Simulation summary

InGaZnO4 in the amorphous state, O atom (neighbours Zn at 1.96 Å (which has 4 O), Zn at 2.03 Å (4 O), In at 2.19 Å (6 O), In at 2.23 Å (6 O); 2.58 Å from the defect) at an O vacancy (charge +2; the missing O was bonded to 1 Ga and 2 Zn; nearest metals Zn at 2.2 Å, Ga at 2.5 Å, Zn at 2.8 Å, Ga at 3.1 Å and Ga at 3.5 Å)
functional: r²SCAN
remark: such values missed their lab check; a learned potential made the glass
C_Q (e²qQ/h) of ¹⁷O: 2.30 MHz
electric field gradient asymmetry parameter: 0.82